Computed values

Calculations on monoclinic CaFeReO6 [#7] with DFT-HSE06 yield a calculated energy band gap of 2.7 eV. With DFT-r2SCAN, we obtain for cubic MoSBr [#216] a formation enthalpy of -0.9 eV atom⁻¹. Calculations on orthorhombic Rb2VO3 [#64] with DFT-HSE06 yield a calculated energy band gap of 2.8 eV. Calculations on monoclinic Hf2Mo2C3 [#12] with DFT-r2SCAN yield a volume per atom of 13 Å³/atom. With DFT-r2SCAN, we obtain for cubic Zr6Cu16Al7 [#225] a magnetic moment of 0.0 μB/atom. Calculations on orthorhombic Ga2MoO6 [#60] with G0W0 from r²SCAN yield a calculated Eg (G0W0) of 3.26 eV. With DFT-r2SCAN, we obtain for monoclinic BiMg4Al3Cr4S16 [#10] a formation enthalpy of -1.2 eV atom⁻¹. Calculations on Cd4MnIn2Te8 [I-4m2] with r²SCAN+rVV10 yield a magnetic moment of 0.0 μB/atom.